Calculated properties

Q: What does DD-PBE0 on HSE06 geometries give for a Ge–vacancy defect pair (Ge_Al–Vac_Al) in wurtzite aluminum nitride (+1 charge state, S = 3/2, symmetry close to Cs)?
A: The net spin on all the Al atoms is 0.02 electrons, the net spin on all the Ge atoms is 0.00 electrons and the net spin on all the N atoms is 2.98 electrons.